Computed values

tetragonal ordered Cd$_{0.75}$Zn$_{0.25}$Te (space group #115)
functional: DFT-PBEsol
formation energy per atom: -0.37 eV per atom

tetragonal InMo$_{3}$ (space group #123)
functional: vdW-DF3-opt1
formation energy per atom: 0.27 eV per atom

monoclinic Ag$_{2}$AuCl$_{6}$Rb$_{3}$ (space group #12)
functional: rev-vdW-DF2
formation energy per atom: -1.24 eV per atom

Zr3NbSi2C2 (space group P3m1)
functional: hybrid DFT (HSE06)
remark: doubtful: it includes the strain energy of another functional's geometry
formation energy per atom: -0.82 eV per atom

MgZn4Se5 (space group I-4m2)
functional: PET-MAD-S 1.6 (machine-learned potential)
formation energy per atom: -0.99 eV per atom

rhombohedral BiNaSe$_{2}$ (space group #166)
functional: PET-OMat-S (machine-learned potential)
formation energy per atom: -0.73 eV per atom

orthorhombic CdCu$_{3}$Rh$_{2}$ (space group #65)
functional: DFT-PBEsol
formation energy per atom: 0.06 eV per atom

trigonal Ba$_{3}$HfO$_{9}$PbSn (space group #156)
functional: BLYP
formation energy per atom: -2.53 eV per atom

monoclinic S$_{2}$Se$_{2}$Te$_{3}$Y$_{4}$ (space group #5)
functional: MACE-MPA-0 (machine-learned potential)
formation energy per atom: -1.63 eV per atom

monoclinic O$_{7}$P$_{2}$Te$_{2}$ (space group #12)
functional: BEEF-vdW
formation energy per atom: -1.09 eV per atom

trigonal CdMgTe$_{6}$Zn$_{4}$ (space group #156)
functional: SevenNet-0 (machine-learned potential)
formation energy per atom: -0.55 eV per atom

trigonal BiCdCl$_{6}$Cs (space group #149)
functional: r2SCAN+SOC
formation energy per atom: -1.47 eV per atom

cubic Ni$_{3}$Se$_{4}$V (space group #215)
functional: PET-OMat-S (machine-learned potential)
formation energy per atom: -0.47 eV per atom

monoclinic ordered In$_{0.5}$Ga$_{0.25}$Al$_{0.25}$As$_{0.75}$P$_{0.25}$ (space group #8)
functional: r2SCAN+D3(BJ)
formation energy per atom: -0.44 eV per atom

orthorhombic Ta2NbMoP4 (space group Pmm2, orthorhombic)
functional: MACE-MPA-0 (machine-learned potential)
formation energy per atom: -0.82 eV per atom

cubic NiSe (space group #225)
functional: DFT (r2SCAN)
formation energy per atom: -0.20 eV per atom
lab value: NiSe (phase not stated): formation enthalpy = -0.319 eV/atom (precipitated)

monoclinic Al$_{2}$Ga$_{3}$N$_{4}$P (space group #8)
functional: DFT (LDA)
remark: doubtful: it includes the strain energy of another functional's geometry
formation energy per atom: -0.96 eV per atom

CaAg3Si2 (space group P6/mmm)
functional: DFT-PBEsol
formation energy per atom: -0.11 eV per atom

CdHgZn2Te4 (space group P3m1)
functional: PET-OMat-S (machine-learned potential)
formation energy per atom: -0.37 eV per atom

Sn2Zn2S2TeSe (space group Pm)
functional: r2SCAN+rVV10
formation energy per atom: -0.50 eV per atom

tetragonal Ru$_{5}$Si$_{4}$Ta (space group #123)
functional: r2SCAN+rVV10
remark: doubtful: it includes the strain energy of another functional's geometry
formation energy per atom: -0.62 eV per atom

Mg3ZnS4 (space group P-43m)
functional: DFT-PBEsol
formation energy per atom: -1.26 eV per atom

tetragonal OScTi (space group #129)
functional: DFT-PBEsol
formation energy per atom: -2.06 eV per atom

tetragonal Nb$_{3}$P$_{2}$ (space group #127)
functional: RPA@r2SCAN
remark: doubtful: it includes the strain energy of another functional's geometry
formation energy per atom: -0.81 eV per atom

monoclinic BiP$_{2}$SeY$_{4}$ (space group #10)
functional: MACE-MPA-0 (machine-learned potential)
formation energy per atom: -1.51 eV per atom

monoclinic Ca$_{4}$F$_{4}$OS (space group #12)
functional: DFT-PBEsol
formation energy per atom: -3.32 eV per atom

rhombohedral Bi$_{3}$ScSe$_{3}$Te$_{3}$ (space group #160)
functional: optB86b-vdW
remark: doubtful: it includes the strain energy of another functional's geometry
formation energy per atom: -0.55 eV per atom

tetragonal Cl$_{4}$CuIn (space group #82)
functional: DFT-PBEsol
formation energy per atom: -0.89 eV per atom

tetragonal AlGa$_{6}$N$_{7}$ (space group #119)
functional: TM
remark: doubtful: it includes the strain energy of another functional's geometry
formation energy per atom: -0.67 eV per atom

tetragonal AgMg$_{4}$Sc (space group #123)
functional: SCAN
formation energy per atom: -0.13 eV per atom

orthorhombic Al$_{2}$NbTi (space group #31)
functional: DFT (r2SCAN)
formation energy per atom: -0.38 eV per atom

LiAu5Al (space group P4/mmm)
functional: DFT (r2SCAN)
formation energy per atom: -0.35 eV per atom